Simulation summary

| Crystal | Symmetry | Case | Theory | Remark | Density of states within about 0.2 eV of the Fermi level [states/eV per atom] |
|---|---|---|---|---|---|
| trigonal Cs2TcF6 | P-3m1, No. 164 | - | DFT (LDA) | doubtful: the average over energy may be far from the value at the Fermi level itself, and can even change the other way | 1.813 |
| tetragonal Nb3MoRu2 | P4/mmm, No. 123 | -2% (001) biaxial strain | revTPSS | - | 0.798 |